Relaxed structures from a DFT study of interstitial C near the interface of nitrided SiO2 on 4H-SiC(11-20)

They can include metastable forms and reference structures, such as a clean host or a free molecule. Learned potentials proposed many of the starting structures, and made any amorphous part.

A periodic cell (C69H4N12O60Si107, charge -1, net moment 1 μB), relaxed in r2SCAN:
252
Lattice="10.6618 0 0 0 10.0772 0 0.2082 1.0451 27.3764" pbc="T T T"
Si 0.681 3.037 0.426
Si 9.839 5.447 0.713
Si 6.194 7.836 0.735
C 6.282 9.701 0.726
Si 2.663 10.09 0.737
Si 7.983 0.422 0.758
Si 6.194 2.866 0.79
Si 4.599 5.318 0.761
Si 0.897 7.782 0.779
C 2.864 1.749 0.851
N 7.797 2.165 0.914
N 6.199 4.615 0.934
N 0.748 4.748 0.852
N 9.94 7.17 0.924
N 0.981 9.508 0.857
N 4.637 7.05 0.952
Si 0.095 0.249 2.13
C 0.038 2.151 2.054
Si 5.36 0.245 2.236
Si 3.613 2.636 2.241
Si 8.887 2.778 2.167
C 3.557 4.579 2.16
C 8.889 4.672 2.156
Si 1.787 5.241 2.178
Si 7.136 5.284 2.233
C 1.867 7.115 2.231
C 7.189 7.177 2.184
Si 8.954 7.828 2.214
C 3.642 9.554 2.25
C 8.953 9.721 2.177
C 5.388 2.125 2.306
Si 3.649 7.703 2.269
Si 2.718 0.194 3.743
Si 0.932 2.729 3.679
C 0.925 4.622 3.745
Si 9.812 5.273 3.732
C 0.931 9.683 3.741
Si 8.071 0.245 3.754
C 2.707 2.092 3.794
C 8.08 2.143 3.773
Si 6.293 2.749 3.793
C 6.272 4.641 3.789
Si 4.474 5.221 3.753
C 4.516 7.115 3.81
C 9.823 7.178 3.768
Si 0.953 7.785 3.752
Si 6.285 7.783 3.759
C 6.29 9.674 3.764
Si 0.063 0.229 5.282
Si 5.393 0.222 5.295
C 0.06 2.121 5.271
C 5.387 2.117 5.32
Si 3.599 2.726 5.309
Si 8.953 2.75 5.297
C 3.593 4.614 5.303
C 8.936 4.641 5.292
Si 1.818 5.251 5.279
Si 7.157 5.269 5.307
C 1.834 7.153 5.299
C 7.174 7.162 5.302
Si 3.616 7.771 5.311
Si 8.948 7.789 5.302
C 3.615 9.66 5.307
C 8.948 9.677 5.3
C 8.054 2.124 6.846
Si 0.945 2.739 6.816
Si 6.274 2.744 6.841
C 0.94 4.629 6.833
C 6.272 4.633 6.849
Si 4.493 5.258 6.832
Si 9.829 5.266 6.826
C 9.835 7.16 6.842
Si 0.95 7.782 6.829
Si 6.279 7.784 6.831
C 0.948 9.671 6.841
C 6.28 9.671 6.84
Si 2.725 10.297 6.838
Si 8.058 10.306 6.832
C 2.719 2.113 6.861
C 4.503 7.153 6.855
C 5.384 2.122 8.38
C 10.716 2.119 8.37
Si 3.606 2.742 8.385
Si 8.94 2.744 8.378
C 3.606 4.631 8.379
C 8.94 4.633 8.375
Si 1.83 5.262 8.364
Si 7.164 5.267 8.373
C 1.84 7.158 8.369
C 7.172 7.16 8.369
Si 3.616 7.782 8.381
Si 8.948 7.784 8.369
C 3.612 9.671 8.388
C 8.947 9.672 8.378
Si 5.389 10.304 8.367
Si 10.723 10.302 8.377
C 2.714 2.12 9.939
C 8.046 2.122 9.928
Si 0.935 2.739 9.911
Si 6.269 2.748 9.906
C 0.94 4.628 9.91
C 6.275 4.637 9.917
Si 4.5 5.266 9.908
Si 9.826 5.261 9.909
C 4.513 7.163 9.925
C 9.842 7.156 9.907
Si 0.958 7.78 9.901
Si 6.289 7.787 9.899
C 0.95 9.67 9.937
C 6.282 9.674 9.901
Si 2.726 10.301 9.925
Si 8.059 10.305 9.911
C 5.385 2.135 11.443
Si 1.835 5.253 11.437
Si 7.154 5.273 11.449
C 1.853 7.161 11.43
C 7.182 7.169 11.434
Si 8.969 7.786 11.437
Si 5.402 10.31 11.426
C 10.707 2.116 11.456
Si 8.923 2.733 11.474
Si 3.595 2.751 11.472
C 3.621 4.644 11.452
C 8.927 4.627 11.462
Si 3.634 7.786 11.462
C 3.614 9.683 11.476
C 8.944 9.678 11.458
Si 10.721 10.295 11.483
Si 0.893 2.708 13.022
Si 6.254 2.759 12.994
C 0.933 4.613 12.99
C 6.269 4.649 13.033
Si 4.484 5.277 13.009
Si 9.847 5.27 12.97
C 4.557 7.16 13.032
C 9.892 7.158 12.972
Si 1 7.776 12.982
Si 6.323 7.786 12.987
C 6.296 9.68 12.968
Si 2.709 10.325 13.019
Si 8.073 10.286 13.021
C 2.668 2.132 13.06
C 8.022 2.114 13.057
C 0.955 9.664 13.088
N 10.578 1.991 14.34
N 5.227 2.133 14.274
N 3.495 4.615 14.329
N 2.018 7.095 14.254
N 7.327 7.128 14.291
Si 1.885 5.359 14.42
Si 8.941 7.806 14.447
N 9.012 9.567 14.362
Si 5.35 10.446 14.382
Si 3.646 2.862 14.485
Si 7.243 5.37 14.477
Si 3.593 7.811 14.491
C 3.653 9.676 14.498
Si 8.994 2.752 14.551
C 9 4.657 14.562
Si 10.603 10.314 14.567
H 3.144 10.03 15.405
O 6.354 10.113 15.593
O 0.922 5.145 15.741
H 8.417 2.26 15.821
O 6.46 4.93 15.824
O 9.646 7.102 15.762
Si 9.982 5.491 15.928
O 4.187 7.316 15.922
O 3.155 2.513 16.019
O 0.454 9.867 16.077
O 4.15 4.686 17.143
Si 5.734 5.052 17.242
Si 6.401 10.026 17.174
Si 3.334 3.322 17.43
O 9.547 5.053 17.425
Si 4.639 7.6 17.444
O 5.151 9.119 17.639
O 7.793 9.371 17.594
Si 0.533 9.976 17.707
O 6.397 1.423 17.782
O 5.836 6.566 17.787
O 0.356 1.46 18.064
O 1.892 3.579 18.083
O 6.405 4.006 18.266
O 1.961 9.466 18.274
O 4.216 2.518 18.538
O 3.417 7.354 18.471
O 10.092 9.152 18.579
Si 5.827 2.573 18.734
Si 0.924 2.646 18.988
Si 9.88 5.025 19.006
Si 8.539 9.299 19.019
O 0.441 6.043 19.338
Si 2.744 8.532 19.351
O 10.319 3.533 19.452
O 7.889 8.031 19.775
O 8.62 5.501 19.914
O 8.285 10.601 19.961
O 3.948 9.332 20.064
O 1.787 2.064 20.213
O 6.321 2.337 20.235
O 1.78 7.93 20.503
Si 0.656 6.806 20.759
Si 8.431 6.883 20.764
Si 7.222 1.216 20.983
O 9.893 7.431 21.226
Si 4.568 9.808 21.477
O 6.16 10.152 21.453
Si 2.36 1.853 21.698
O 3.776 1.092 21.805
O 1.022 5.747 21.928
O 7.454 6.664 22.015
O 8.058 1.981 22.14
O 2.645 3.26 22.445
O 1.227 0.994 22.48
O 4.288 8.63 22.539
O 9.673 4.133 22.64
O 6.992 4.252 22.898
Si 8.312 3.31 23.049
Si 0.183 5.147 23.189
Si 6.82 5.826 23.266
O 5.296 6.356 23.505
Si 4.914 7.915 23.849
O 10.19 6.329 24.043
Si 2.482 3.485 24.051
O 6.344 8.602 24.098
Si 1.152 10.931 24.097
O 1.23 4.487 24.21
O 10.269 10.969 24.514
O 8.539 2.861 24.593
O 7.662 6.014 24.639
O 1.881 9.591 24.57
O 2.018 2.08 24.712
O 3.837 4.044 24.723
O 8.873 8.289 24.969
O 7.64 10.564 24.959
Si 9.058 6.691 25.119
O 3.943 8.181 25.11
Si 8.93 1.421 25.224
Si 7.437 8.99 25.197
Si 2.802 9.104 25.814
Si 4.04 4.319 26.328
O 9.392 6.218 26.618
O 6.946 8.459 26.637
O 4.266 5.907 26.667
O 3.391 10.332 26.715
O 9.146 1.35 26.811
O 5.479 3.628 26.821
H 10.428 3.923 26.849
O 1.804 8.272 26.783
C 2.562 3.687 27.195
H 5.926 11.103 27.229

A periodic cell (C69H4N12O60Si107, charge -1, net moment 1 μB), relaxed in r2SCAN:
252
Lattice="10.6618 0 0 0 10.0772 0 0.2082 1.0451 27.3764" pbc="T T T"
Si 0.964 2.39 0.414
Si 2.715 0.083 0.638
C 2.837 1.98 0.574
C 0.871 4.943 0.694
Si 9.845 5.563 0.651
Si 6.202 7.811 0.719
C 6.312 9.684 0.732
Si 8.022 0.396 0.751
Si 6.297 2.849 0.787
Si 4.6 5.257 0.803
Si 0.909 7.822 0.807
N 7.883 2.147 0.905
N 6.232 4.6 0.917
N 4.635 7.015 0.922
N 9.913 7.309 0.902
N 1.063 9.572 0.924
C 0.084 2.095 2.121
Si 8.969 2.796 2.14
C 8.946 4.692 2.126
Si 0.1 0.218 2.212
Si 5.4 0.255 2.231
Si 3.606 2.711 2.199
Si 1.86 5.275 2.19
Si 7.179 5.281 2.218
C 7.2 7.176 2.176
Si 3.659 7.725 2.237
Si 8.955 7.857 2.223
C 3.664 9.613 2.178
C 8.964 9.733 2.2
C 5.383 2.137 2.26
C 3.623 4.612 2.252
C 1.886 7.159 2.257
Si 2.739 0.2 3.729
C 2.721 2.099 3.736
Si 0.947 2.747 3.692
Si 9.845 5.287 3.713
Si 8.089 0.275 3.758
C 8.1 2.171 3.75
Si 6.304 2.768 3.769
C 0.954 4.636 3.751
C 6.307 4.658 3.786
Si 4.518 5.251 3.781
C 4.532 7.152 3.795
C 9.842 7.192 3.767
Si 0.975 7.788 3.774
Si 6.305 7.794 3.751
C 0.958 9.675 3.782
C 6.311 9.69 3.76
Si 0.08 0.243 5.301
Si 5.413 0.236 5.289
C 0.077 2.135 5.277
C 5.406 2.13 5.302
Si 3.62 2.741 5.278
Si 8.968 2.769 5.288
C 3.62 4.628 5.311
C 8.966 4.657 5.285
Si 1.841 5.259 5.286
Si 7.19 5.281 5.302
C 1.856 7.158 5.313
C 7.193 7.176 5.296
Si 3.634 7.784 5.306
Si 8.968 7.801 5.299
C 3.635 9.675 5.29
C 8.964 9.693 5.301
C 2.737 2.126 6.834
C 8.071 2.138 6.838
Si 0.96 2.754 6.817
Si 6.292 2.758 6.831
C 0.961 4.641 6.841
C 6.294 4.647 6.844
Si 4.513 5.269 6.836
Si 9.851 5.278 6.823
C 4.522 7.166 6.85
C 9.853 7.173 6.842
Si 0.968 7.791 6.835
Si 6.298 7.795 6.826
C 0.966 9.682 6.85
C 6.297 9.684 6.834
Si 2.741 10.311 6.828
Si 8.075 10.321 6.831
C 0.071 2.13 8.371
C 5.4 2.134 8.37
Si 3.622 2.754 8.372
Si 8.957 2.756 8.373
C 3.625 4.643 8.38
C 8.958 4.645 8.373
Si 1.848 5.273 8.368
Si 7.183 5.278 8.37
C 1.857 7.168 8.374
C 7.189 7.172 8.366
Si 3.632 7.794 8.377
Si 8.965 7.795 8.368
C 3.629 9.684 8.379
C 8.962 9.685 8.377
Si 0.077 10.314 8.383
Si 5.406 10.317 8.361
C 2.73 2.131 9.927
C 8.061 2.133 9.923
Si 0.95 2.75 9.91
Si 6.284 2.76 9.9
C 0.957 4.639 9.913
C 6.291 4.649 9.914
Si 4.516 5.277 9.908
Si 9.842 5.271 9.908
C 4.528 7.174 9.922
C 9.857 7.167 9.906
Si 0.974 7.791 9.903
Si 6.305 7.797 9.897
C 0.965 9.681 9.94
C 6.296 9.685 9.897
Si 2.741 10.312 9.92
Si 8.074 10.316 9.91
C 5.399 2.145 11.437
Si 1.85 5.264 11.439
Si 7.168 5.282 11.448
C 1.867 7.171 11.432
C 7.195 7.179 11.432
Si 8.983 7.796 11.436
Si 5.416 10.32 11.423
C 10.721 2.126 11.454
Si 8.937 2.743 11.471
Si 3.609 2.761 11.464
C 8.941 4.638 11.46
C 3.636 4.654 11.45
Si 3.648 7.796 11.46
C 3.628 9.693 11.471
C 8.957 9.688 11.457
Si 10.735 10.306 11.486
Si 0.906 2.718 13.02
Si 6.266 2.768 12.991
C 0.947 4.622 12.99
C 6.282 4.658 13.032
Si 4.497 5.286 13.008
Si 9.86 5.28 12.968
C 4.57 7.169 13.031
C 9.905 7.167 12.972
Si 1.012 7.785 12.984
Si 6.336 7.794 12.986
C 6.309 9.689 12.965
Si 2.721 10.333 13.016
Si 8.086 10.295 13.02
C 2.681 2.141 13.051
C 8.035 2.123 13.054
C 0.967 9.674 13.092
N 10.591 2.002 14.338
N 5.239 2.14 14.271
N 3.507 4.623 14.326
N 2.029 7.103 14.255
N 7.339 7.136 14.291
Si 1.897 5.367 14.421
Si 8.952 7.814 14.448
N 9.024 9.576 14.362
Si 5.36 10.453 14.379
Si 9.007 2.762 14.548
Si 3.656 2.87 14.478
Si 7.255 5.377 14.478
Si 3.605 7.818 14.491
C 3.664 9.684 14.495
C 9.013 4.666 14.559
Si 10.613 10.326 14.573
H 3.156 10.039 15.401
O 6.357 10.109 15.593
O 0.933 5.153 15.742
H 8.428 2.269 15.818
O 6.477 4.929 15.827
O 9.659 7.109 15.761
Si 9.993 5.497 15.926
O 4.194 7.316 15.922
O 3.152 2.517 16.006
O 0.45 9.893 16.093
O 4.159 4.678 17.135
Si 5.743 5.043 17.243
Si 6.4 10.014 17.174
Si 3.334 3.32 17.421
O 9.551 5.052 17.419
Si 4.641 7.589 17.448
O 5.151 9.109 17.642
O 7.792 9.355 17.59
Si 0.535 9.973 17.725
O 6.401 1.412 17.781
O 5.84 6.556 17.789
O 0.395 1.446 18.127
O 1.895 3.583 18.079
O 6.403 3.991 18.269
O 1.958 9.431 18.271
O 4.212 2.503 18.521
O 3.42 7.329 18.474
O 10.085 9.149 18.587
Si 5.82 2.557 18.732
Si 0.946 2.664 19.019
Si 9.872 5.02 19.002
Si 8.528 9.285 19.02
O 0.427 6.042 19.343
Si 2.736 8.502 19.353
O 10.319 3.533 19.452
O 7.875 8.015 19.771
O 8.604 5.487 19.902
O 8.26 10.582 19.963
O 3.939 9.31 20.058
O 6.292 2.31 20.238
O 1.825 2.162 20.27
O 1.766 7.913 20.509
Si 0.635 6.796 20.77
Si 8.405 6.862 20.761
Si 7.196 1.192 20.988
O 9.865 7.412 21.234
Si 4.548 9.77 21.481
O 6.139 10.123 21.464
Si 2.363 1.846 21.75
O 3.755 1.046 21.825
O 0.999 5.737 21.938
O 7.404 6.627 21.992
O 8.041 1.962 22.135
O 1.183 0.977 22.453
O 4.24 8.577 22.523
O 2.69 3.184 22.601
O 9.644 4.139 22.642
O 6.964 4.215 22.908
Si 8.298 3.29 23.049
Si 10.815 5.15 23.205
Si 6.784 5.793 23.255
O 5.248 6.302 23.503
Si 4.864 7.864 23.834
O 10.16 6.334 24.055
O 6.281 8.572 24.066
Si 1.033 10.845 24.056
Si 2.361 3.393 24.182
O 1.2 4.489 24.214
O 10.141 10.792 24.428
O 1.879 9.562 24.507
O 8.557 2.819 24.581
O 7.625 6.005 24.617
O 1.756 2.021 24.771
O 8.803 8.31 24.873
O 7.524 10.57 24.942
O 3.639 3.751 25.083
Si 9.005 6.72 25.099
O 3.917 8.14 25.12
Si 8.871 1.352 25.189
Si 7.371 8.986 25.156
Si 2.8 9.133 25.771
Si 4.065 3.943 26.637
O 9.24 6.358 26.634
O 6.914 8.451 26.605
O 3.417 10.406 26.625
O 9.118 1.253 26.773
H 0.579 2.493 26.848
O 5.644 3.472 26.824
O 1.809 8.383 26.788
O 4.123 5.57 26.885
N 0.901 4.956 27.205
H 5.982 11.092 27.223

A periodic cell (C69H4N12O60Si107), relaxed in r2SCAN:
252
Lattice="10.6618 0 0 0 10.0772 0 0.2082 1.0451 27.3764" pbc="T T T"
Si 1.016 2.323 0.439
Si 2.737 0.058 0.631
C 2.864 1.965 0.554
Si 9.753 5.631 0.635
Si 8.029 0.403 0.74
C 0.777 4.899 0.729
Si 6.21 7.818 0.714
C 6.318 9.691 0.725
Si 6.309 2.854 0.78
Si 4.611 5.262 0.792
Si 0.909 7.849 0.816
N 7.894 2.159 0.896
N 6.238 4.606 0.913
N 4.641 7.016 0.917
N 9.909 7.34 0.901
N 1.068 9.585 0.915
C 0.095 2.093 2.107
Si 8.969 2.799 2.137
C 8.952 4.71 2.121
Si 0.1 0.215 2.219
Si 5.411 0.258 2.228
Si 3.62 2.707 2.197
C 3.623 4.615 2.238
Si 1.883 5.292 2.235
Si 7.173 5.293 2.222
C 7.203 7.185 2.176
Si 3.673 7.729 2.236
Si 8.949 7.878 2.238
C 3.673 9.614 2.176
C 8.966 9.746 2.199
C 5.392 2.142 2.251
C 1.888 7.165 2.252
Si 2.747 0.203 3.732
C 2.728 2.103 3.727
C 8.108 2.182 3.743
Si 0.954 2.742 3.695
C 0.944 4.639 3.736
Si 9.835 5.303 3.724
Si 8.091 0.284 3.762
Si 6.308 2.772 3.768
C 6.31 4.662 3.78
Si 4.523 5.258 3.783
C 4.535 7.156 3.791
C 9.843 7.203 3.766
Si 0.976 7.796 3.783
Si 6.308 7.802 3.756
C 0.964 9.68 3.777
C 6.315 9.697 3.756
Si 0.083 0.246 5.306
Si 5.417 0.241 5.292
C 0.081 2.139 5.268
C 5.411 2.135 5.295
Si 3.626 2.744 5.281
Si 8.971 2.775 5.29
C 3.621 4.632 5.303
C 8.966 4.663 5.28
Si 1.844 5.266 5.289
Si 7.189 5.288 5.306
C 1.859 7.163 5.308
C 7.194 7.182 5.294
Si 3.638 7.789 5.31
Si 8.968 7.81 5.306
C 3.638 9.679 5.286
C 8.967 9.701 5.297
C 2.741 2.13 6.828
C 8.075 2.144 6.832
Si 0.964 2.756 6.819
Si 6.295 2.763 6.833
C 0.962 4.644 6.83
C 6.295 4.651 6.839
Si 4.516 5.274 6.839
Si 9.851 5.285 6.827
C 4.524 7.17 6.846
C 9.855 7.179 6.839
Si 0.97 7.797 6.84
Si 6.3 7.801 6.831
C 0.969 9.686 6.845
C 6.299 9.689 6.831
Si 2.744 10.314 6.831
Si 8.077 10.326 6.835
C 0.074 2.134 8.363
C 5.403 2.138 8.365
Si 3.626 2.757 8.374
Si 8.959 2.76 8.375
C 3.626 4.646 8.374
C 8.96 4.649 8.368
Si 1.851 5.277 8.369
Si 7.185 5.283 8.374
C 1.859 7.172 8.37
C 7.191 7.176 8.363
Si 3.635 7.798 8.381
Si 8.966 7.8 8.372
C 3.631 9.687 8.375
C 8.965 9.689 8.374
Si 0.079 10.317 8.386
Si 5.409 10.321 8.365
C 2.733 2.134 9.922
C 8.064 2.136 9.918
Si 0.953 2.753 9.911
Si 6.287 2.763 9.902
C 0.958 4.642 9.905
C 6.293 4.652 9.91
Si 4.518 5.28 9.909
Si 9.844 5.275 9.91
C 4.53 7.177 9.919
C 9.859 7.17 9.903
Si 0.975 7.794 9.905
Si 6.306 7.801 9.9
C 0.967 9.683 9.935
C 6.299 9.688 9.894
Si 2.743 10.315 9.922
Si 8.076 10.319 9.912
C 5.402 2.147 11.433
C 10.724 2.128 11.449
C 3.638 4.655 11.446
Si 1.852 5.266 11.439
Si 7.17 5.285 11.45
C 1.869 7.173 11.428
C 7.197 7.181 11.43
Si 8.984 7.799 11.438
Si 5.418 10.322 11.425
Si 8.94 2.746 11.472
Si 3.612 2.763 11.466
C 8.943 4.64 11.456
Si 3.65 7.798 11.462
C 3.631 9.695 11.468
C 8.959 9.691 11.454
Si 10.737 10.307 11.486
C 2.685 2.143 13.048
Si 0.909 2.719 13.02
Si 6.269 2.77 12.992
C 0.949 4.624 12.986
C 6.285 4.659 13.029
Si 4.5 5.288 13.009
Si 9.862 5.282 12.969
C 4.572 7.171 13.029
C 9.906 7.169 12.97
Si 1.014 7.786 12.984
Si 6.338 7.796 12.989
C 6.311 9.691 12.963
Si 2.723 10.335 13.016
Si 8.088 10.297 13.021
C 8.038 2.125 13.051
C 0.969 9.675 13.087
N 2.031 7.104 14.25
N 10.593 2.001 14.334
N 5.241 2.14 14.268
N 3.51 4.623 14.323
N 7.341 7.136 14.289
Si 1.9 5.368 14.421
Si 8.954 7.815 14.45
N 9.026 9.577 14.359
Si 5.362 10.453 14.38
Si 9.01 2.763 14.548
Si 3.659 2.871 14.479
Si 7.258 5.376 14.48
Si 3.606 7.819 14.493
C 3.666 9.685 14.493
C 9.016 4.666 14.557
Si 10.616 10.325 14.571
H 3.157 10.041 15.399
O 6.358 10.104 15.592
O 0.937 5.151 15.739
H 8.429 2.267 15.815
O 6.478 4.922 15.824
O 9.662 7.108 15.76
Si 9.997 5.497 15.927
O 4.193 7.315 15.922
O 3.153 2.515 16.005
O 0.459 9.88 16.083
O 4.162 4.672 17.135
Si 5.746 5.036 17.243
Si 6.403 10.007 17.173
Si 3.337 3.314 17.423
O 9.559 5.051 17.42
Si 4.645 7.582 17.448
O 5.152 9.104 17.643
O 7.794 9.344 17.586
Si 0.541 9.957 17.717
O 6.409 1.405 17.781
O 5.847 6.551 17.784
O 0.399 1.432 18.111
O 1.899 3.571 18.086
O 6.408 3.984 18.269
O 1.96 9.413 18.27
O 4.217 2.494 18.521
O 3.429 7.316 18.479
O 10.091 9.136 18.579
Si 5.825 2.55 18.729
Si 0.944 2.645 19.01
Si 9.875 5.001 19.003
Si 8.536 9.274 19.011
O 10.314 3.51 19.447
O 0.437 6.01 19.36
Si 2.737 8.487 19.353
O 7.893 8.003 19.768
O 8.607 5.468 19.905
O 8.266 10.568 19.961
O 3.934 9.304 20.063
O 6.296 2.298 20.238
O 1.809 2.13 20.269
O 1.772 7.893 20.514
Si 0.647 6.771 20.779
Si 8.414 6.847 20.754
Si 7.2 1.177 20.98
O 9.874 7.378 21.251
Si 4.55 9.767 21.477
O 6.144 10.109 21.468
Si 2.362 1.821 21.74
O 3.769 1.05 21.827
O 1.021 5.722 21.962
O 7.404 6.625 21.985
O 8.044 1.945 22.137
O 1.205 0.932 22.463
O 4.225 8.585 22.534
O 2.66 3.17 22.594
O 9.647 4.126 22.648
O 6.96 4.205 22.892
Si 8.294 3.279 23.037
Si 10.822 5.128 23.209
Si 6.775 5.782 23.229
O 5.242 6.293 23.489
Si 4.847 7.849 23.826
O 10.172 6.315 24.069
O 6.252 8.57 24.092
Si 1.031 10.818 24.061
Si 2.354 3.364 24.173
O 1.185 4.456 24.251
O 10.134 10.8 24.422
O 8.541 2.821 24.58
O 7.613 5.995 24.6
O 1.82 9.514 24.56
O 1.779 1.983 24.779
O 8.793 8.305 24.851
O 7.518 10.567 24.959
O 3.632 3.744 25.077
Si 8.987 6.715 25.062
O 3.887 8.088 25.119
Si 8.864 1.356 25.18
Si 7.363 8.982 25.153
Si 2.779 9.073 25.783
Si 4.094 3.935 26.613
O 9.227 6.357 26.61
O 6.94 8.443 26.615
O 3.406 10.347 26.635
O 9.13 1.267 26.767
H 0.584 2.528 26.816
O 5.667 3.477 26.809
O 1.812 8.305 26.834
O 4.116 5.562 26.887
H 5.99 11.097 27.214
N 0.863 4.944 27.324
